Computed values

[r2SCAN+rVV10] B-doped wurtzite GaN with B on 25% of cation sites, stress-free, one quasi-random Ga36B12N48 cell (remark: not checked against measurements): static dielectric constant perpendicular to c at fixed strain = 9.98, static dielectric constant parallel to c at constant strain, ε∥^S = 12.12
[DFT (LDA)] Sc-doped wurtzite GaN with Sc on 50% of cation sites, (0001) film at 0% biaxial strain, one quasi-random Ga24Sc24N48 cell (remark: not checked against measurements): static dielectric constant perpendicular to c at fixed strain = 11.50, static dielectric constant parallel to c at constant strain, ε∥^S = 16.61
[DFT-PBEsol] In/Y co-substituted wurtzite AlN with cation-site fractions of 8.33% In and 8.33% Y, stress-free, one quasi-random Al40In4Y4N48 cell: static dielectric constant perpendicular to c at fixed strain = 9.33, static dielectric constant parallel to c at constant strain, ε∥^S = 11.14
[DFT-HSE06] wurtzite GaN with Be on 16.7% of the cation sites and Zr on 16.7% of the cation sites, stress-free, one quasi-random Ga32Be8Zr8N48 cell (remark: not checked against measurements): static dielectric constant perpendicular to c at fixed strain = 11.43, static dielectric constant parallel to c at constant strain, ε∥^S = 16.19
[DFT (LDA)] Y-doped wurtzite Al0.83Sc0.17N with Y on 8.33% of cation sites, stress-free, one quasi-random Al36Sc8Y4N48 cell: static dielectric constant perpendicular to c at fixed strain = 9.62, static dielectric constant parallel to c at constant strain, ε∥^S = 12.73
[r2SCAN+rVV10] Zn/Hf co-substituted wurtzite AlN with cation-site fractions of 8.33% Zn and 8.33% Hf, (0001) film at -1% biaxial strain, one quasi-random Al40Zn4Hf4N48 cell (remark: not checked against measurements): static dielectric constant perpendicular to c at fixed strain = 8.41, static dielectric constant parallel to c at constant strain, ε∥^S = 11.05
[DFT (LDA)] La-doped wurtzite Al0.67Sc0.33N with La on 16.7% of cation sites, (0001) film at +1% biaxial strain, one quasi-random Al24Sc16La8N48 cell (remark: not checked against measurements): static dielectric constant perpendicular to c at fixed strain = 14.03, static dielectric constant parallel to c at constant strain, ε∥^S = 18.04
[DFT-PBEsol] Nd-doped wurtzite GaN with Nd on 8.33% of cation sites, stress-free, one quasi-random Ga44Nd4N48 cell (remark: not checked against measurements): static dielectric constant perpendicular to c at fixed strain = 11.15, static dielectric constant parallel to c at constant strain, ε∥^S = 12.64
[DFT-r2SCAN] wurtzite GaN with Li on 12.5% of the cation sites and Ta on 12.5% of the cation sites, stress-free, one quasi-random Ga36Li6Ta6N48 cell (remark: not checked against measurements): static dielectric constant perpendicular to c at fixed strain = 11.64, static dielectric constant parallel to c at constant strain, ε∥^S = 22.78
[DFT-HSE06] Cd-doped wurtzite ZnO with Cd on 33.3% of cation sites, stress-free, one quasi-random Zn32Cd16O48 cell (remark: not checked against measurements): static dielectric constant perpendicular to c at fixed strain = 8.82, static dielectric constant parallel to c at constant strain, ε∥^S = 9.85
[DFT-r2SCAN] Zn/Hf co-substituted wurtzite AlN with cation-site fractions of 8.33% Zn and 8.33% Hf, stress-free, one quasi-random Al40Zn4Hf4N48 cell: static dielectric constant perpendicular to c at fixed strain = 8.58, static dielectric constant parallel to c at constant strain, ε∥^S = 11.41
[DFT-HSE06] Ga-doped wurtzite Al0.75Sc0.25N with Ga on 16.7% of cation sites, stress-free, one quasi-random Al28Sc12Ga8N48 cell: static dielectric constant perpendicular to c at fixed strain = 9.15, static dielectric constant parallel to c at constant strain, ε∥^S = 11.83
[DFT-HSE06] Ga-doped wurtzite Al0.67Sc0.33N with Ga on 33.3% of cation sites, stress-free, one quasi-random Sc16Al16Ga16N48 cell: static dielectric constant perpendicular to c at fixed strain = 9.75, static dielectric constant parallel to c at constant strain, ε∥^S = 12.62
[DFT-HSE06] Ca/Ge co-substituted wurtzite AlN with cation-site fractions of 25% Ca and 25% Ge, stress-free, one quasi-random Al24Ca12Ge12N48 cell: static dielectric constant perpendicular to c at fixed strain = 10.09, static dielectric constant parallel to c at constant strain, ε∥^S = 11.10
[DFT (LDA)] In/Y co-substituted wurtzite AlN with cation-site fractions of 16.7% In and 16.7% Y, stress-free, one quasi-random Al32In8Y8N48 cell: static dielectric constant perpendicular to c at fixed strain = 10.07, static dielectric constant parallel to c at constant strain, ε∥^S = 12.11
[DFT (LDA)] Lu-doped wurtzite GaN with Lu on 16.7% of cation sites, (0001) film at 0% biaxial strain, one quasi-random Ga40Lu8N48 cell (remark: not checked against measurements): static dielectric constant perpendicular to c at fixed strain = 10.27, static dielectric constant parallel to c at constant strain, ε∥^S = 11.88
[DFT (LDA)] B-doped wurtzite Al0.67Sc0.33N with B on 16.7% of cation sites, (0001) film at +1% biaxial strain, one quasi-random Al24Sc16B8N48 cell (remark: not checked against measurements): static dielectric constant perpendicular to c at fixed strain = 11.70, static dielectric constant parallel to c at constant strain, ε∥^S = 19.05
[DFT-r2SCAN] wurtzite AlN with Sc on 50% of the cation sites, (0001) film at 0% biaxial strain, one quasi-random Al24Sc24N48 cell (remark: not checked against measurements): static dielectric constant perpendicular to c at fixed strain = 10.25, static dielectric constant parallel to c at constant strain, ε∥^S = 17.02
[r2SCAN+rVV10] wurtzite GaN with Zn on 16.7% of the cation sites and Hf on 16.7% of the cation sites, stress-free, one quasi-random Ga32Zn8Hf8N48 cell (remark: not checked against measurements): static dielectric constant perpendicular to c at fixed strain = 10.72, static dielectric constant parallel to c at constant strain, ε∥^S = 13.39
[DFT (LDA)] Ca-doped wurtzite ZnO with Ca on 25% of cation sites, (0001) film at 0% biaxial strain, one quasi-random Zn36Ca12O48 cell (remark: not checked against measurements): static dielectric constant perpendicular to c at fixed strain = 8.59, static dielectric constant parallel to c at constant strain, ε∥^S = 10.49
[r2SCAN+rVV10] Zn/Si co-substituted wurtzite GaN with cation-site fractions of 8.33% Zn and 8.33% Si, stress-free, one quasi-random Ga40Zn4Si4N48 cell (remark: not checked against measurements): static dielectric constant perpendicular to c at fixed strain = 9.79, static dielectric constant parallel to c at constant strain, ε∥^S = 10.88
[DFT-PBEsol] La-doped wurtzite GaN with La on 33.3% of cation sites, (0001) film at -3% biaxial strain, one quasi-random Ga32La16N48 cell (remark: not checked against measurements): static dielectric constant perpendicular to c at fixed strain = 18.00, static dielectric constant parallel to c at constant strain, ε∥^S = 20.36
[DFT-HSE06] Ca-doped wurtzite Al0.67Sc0.33N with 6.25% cation substitution and compensating N vacancies on 2.08% of N sites, stress-free, one quasi-random Al29Sc16Ca3N47 cell: static dielectric constant perpendicular to c at fixed strain = 9.84, static dielectric constant parallel to c at constant strain, ε∥^S = 13.87
[DFT-HSE06] Ca/Hf co-substituted wurtzite Al0.67Sc0.33N with cation-site fractions of 8.33% Ca and 8.33% Hf, stress-free, one quasi-random Al24Sc16Hf4Ca4N48 cell: static dielectric constant perpendicular to c at fixed strain = 9.92, static dielectric constant parallel to c at constant strain, ε∥^S = 15.66